Task: estimate the B3LYP result for akermanite Ca2MgSi2O7.
Answer: electronic dielectric constant 2.63

Q: What does RPBE give for columbite CoNb2O6?
A: The electronic dielectric constant is 6.85.